## Al6PAs5 (P3m1)
GGA-PBEsol results
calculated band-gap energy: 1.28 eV

## PtOS (P4/nmm), on the lattice of ZrOS
WC results
electronic DOS in a window of about ±0.2 eV centered on the Fermi energy: 0.622 states/eV per atom

## CaMnBi2 (P4/nmm)
DFT-LDA results
remark: not the ground state
magnetic moment per atom: 0.84 μ_B/atom

## Fe3CoMn3 (Cm), +1% biaxial strain in the (100) plane
GGA-PBEsol results
remark: doubtful
volume: 10.1 Å^3/atom

## LuCo3Ag2 (P6/mmm)
PET-OMat-S (machine-learned potential) results
Hill shear modulus: 53.95 GPa
polycrystalline Young's modulus (Hill): 140.9 GPa
second-order elastic constant C11: 204.2 GPa
second-order elastic constant C12: 93.57 GPa
second-order elastic constant C13: 65.89 GPa
second-order elastic constant C33: 229.6 GPa

## W2S3Se, two-dimensional crystal
GGA-PBEsol results
remark: doubtful
E_vac − E_VBM: 5.76 eV

## Sr2TiCrO6 (P4/mmm)
GGA-PBE results
D_calc: 5.215 g/cm3
⟨d_NN⟩: 2.097 Å
a-axis lattice constant: 3.890 Å
length of lattice vector c: 7.807 Å
average Sr-site bond length (12 nearest neighbors): 2.754 Å

## TiCo2Hg (Fm-3m)
r²SCAN results
remark: doubtful: the run may have ended in a false, metastable or unconverged electronic or spin state
volume: 13.5 Å^3/atom